Calculated properties

## Rh(111) with adsorbed CH$_2$CHCHCH$_2$
rev-vdW-DF2 results
smallest bond length between C of the adsorbate and Rh of the surface: 2.17 angstrom
largest C-C bond length inside the adsorbate: 1.46 angstrom